the reaction AlF3* → AlF2* + F* on Al/Ir-terminated IrAl(110)
functional: rev-vdW-DF2
remark: this method missed its lab check
transition-state energy relative to the adsorbed reactant: 0.78 eV
transition-state energy referenced to the vapor-phase reactant: -1.42 eV

surface reaction C2(ad) → 2 C(ad) on the (Co,Si)-terminated CoSi(100) slab
functional: RPBE//rev-vdW-DF2
remark: the surface itself rearranges
transition-state energy relative to the adsorbed reactant: 2.48 eV

reaction Mo(CH2CHCH2)(Cp)* → Mo(Cp)* + CH2CHCH2* on Mo(110)
functional: optB88-vdW//rev-vdW-DF2
remark: the same calculation in rev-vdW-DF2 missed its lab check
transition-state energy relative to the adsorbed reactant: 0.49 eV

elementary step TiF3* → TiF2* + F* at the N/Ti-terminated (100) surface of TiN
functional: optB88-vdW//rev-vdW-DF2
remark: the same calculation in rev-vdW-DF2 missed its lab check
transition-state energy relative to the adsorbed reactant: 1.34 eV

SiF2I(ads) → SiFI(ads) + F(ads) on Si-terminated IrSi(011) (axes b < a < c)
functional: RPBE//rev-vdW-DF2
transition-state energy relative to the adsorbed reactant: 0.51 eV

CHCHCHCCHCHO* dissociation to CHCHCHCCHCO* + H* at the (111) surface of iridium
functional: r2SCAN+rVV10//rev-vdW-DF2
remark: the same calculation in rev-vdW-DF2 missed its lab check
transition-state energy relative to the adsorbed reactant: 0.25 eV

elementary step AlHI2* → AlI2* + H* at the Al/Ni-terminated (110) surface of NiAl
functional: r2SCAN+rVV10//rev-vdW-DF2
remark: the same calculation in rev-vdW-DF2 missed its lab check
transition-state energy relative to the adsorbed reactant: 0.07 eV
transition-state energy referenced to the vapor-phase reactant: -2.43 eV

SiH3SiH2SiH2* → SiH3SiH2* + SiH2* on Si-terminated PtSi(011) (b < a < c)
functional: rev-vdW-DF2
remark: this method missed its lab check
transition-state energy relative to the adsorbed reactant: 0.59 eV

elementary step CHNH2* → CNH2* + H* at the Al/Rh-terminated (110) surface of RhAl
functional: r2SCAN+rVV10//rev-vdW-DF2
remark: the same calculation in rev-vdW-DF2 missed its lab check
transition-state energy relative to the adsorbed reactant: 0.63 eV

SiHCl* dissociation to SiCl* + H* at the (0001) surface of cobalt
functional: rev-vdW-DF2
remark: this method missed its lab check; the path may rise further; only an estimate, as no saddle converged; further bonds break past the saddle
transition-state energy relative to the adsorbed reactant: 0.38 eV

reaction CuCl* → Cu* + Cl* on Al-terminated θ-CuAl2(001) precovered with 15.7 Al per nm², 1.46 nm² cell
functional: rev-vdW-DF2
remark: this method missed its lab check on clean surfaces' barriers; the surface itself rearranges; an adsorbed state may be short-lived; it may split as it lands
transition-state energy relative to the adsorbed reactant: 0.05 eV

SiH3SiH2* → SiH3* + SiH2* reaction on nickel-terminated δ-Ni2Si(100) (axes b < a < c)
functional: rev-vdW-DF2
remark: this method missed its lab check; a bond is so stretched that an adsorbate may be little more than its pieces; the barrier may be too low, as DFT didn't follow the whole path
transition-state energy relative to the adsorbed reactant: 0.37 eV

cleavage of adsorbed CH2NH into adsorbed CH2N and one H adatom on the Si-terminated (021) face of TiSi2 in the C49 structure (lattice constants ordered a < c < b)
functional: optB88-vdW//rev-vdW-DF2
remark: the same calculation in rev-vdW-DF2 missed its lab check; the surface itself rearranges
transition-state energy relative to the adsorbed reactant: 0.95 eV

the reaction TiI2* → TiI* + I* on Si-terminated TiSi(210) (axes b < c < a)
functional: optB88-vdW//rev-vdW-DF2
remark: the same calculation in rev-vdW-DF2 missed its lab check
transition-state energy relative to the adsorbed reactant: 1.18 eV

reaction Al(MeCp)(CH3)2* → Al(MeCp)(CH3)* + CH3* on Al/Sc-terminated Al3Sc(111)
functional: r2SCAN+rVV10//rev-vdW-DF2
remark: the same calculation in rev-vdW-DF2 missed its lab check
transition-state energy relative to the adsorbed reactant: 0.46 eV
transition-state energy referenced to the vapor-phase reactant: -1.07 eV

the reaction Mo(PF3)3* → Mo(PF3)2* + PF3* on Si-terminated Mo3Si(110)
functional: optB88-vdW//rev-vdW-DF2
remark: the same calculation in rev-vdW-DF2 missed its lab check
transition-state energy relative to the adsorbed reactant: 1.21 eV

CH3CH2CH2C* dissociation to CH3CH2CHC* + H* at the (111) surface of nickel
functional: rev-vdW-DF2
remark: this method missed its lab check
transition-state energy relative to the adsorbed reactant: 0.76 eV

CH3O* dissociation to CH3* + O* at the (111) surface of platinum
functional: rev-vdW-DF2
remark: this method missed its lab check
transition-state energy relative to the adsorbed reactant: 1.39 eV

SiFCH3* → SiCH3* + F* on the Si-terminated CoSi2(111) surface
functional: rev-vdW-DF2
remark: this method missed its lab check
transition-state energy relative to the adsorbed reactant: 0.80 eV

the reaction AlClI2* → AlClI* + I* on Al-terminated Al3Ta(110)
functional: optB88-vdW//rev-vdW-DF2
remark: the same calculation in rev-vdW-DF2 missed its lab check
transition-state energy relative to the adsorbed reactant: 0.35 eV
transition-state energy referenced to the vapor-phase reactant: -2.17 eV

CH3N* → CH2N* + H* on the Si-terminated NiSi2(111) surface
functional: RPBE//rev-vdW-DF2
transition-state energy relative to the adsorbed reactant: 0.49 eV

CH3NH* → CH2NH* + H* on the Si-terminated Mo5Si3(110) surface
functional: RPBE//rev-vdW-DF2
transition-state energy relative to the adsorbed reactant: 1.77 eV

CH2N* → CH2* + N* on the Si-terminated NbSi2(10-12) surface
functional: rev-vdW-DF2
remark: this method missed its lab check; the surface itself rearranges
transition-state energy relative to the adsorbed reactant: 0.91 eV

scission of surface-bound CCHCHCO into surface-bound CHCHC and CO on Rh(211)
functional: rev-vdW-DF2
remark: this method missed its lab check
transition-state energy relative to the adsorbed reactant: 0.23 eV